DFT results

CrSiSe3 (R-3, rhombohedral) was studied in mBJ (remark: doubtful), where its harmonic mean of the directional hole effective masses equals 0.611 m_e.

Within r2SCAN+D3(BJ), CdB2O4 (I4/m, tetragonal) is found to have a harmonic mean of the directional hole effective masses of 1.466 m_e.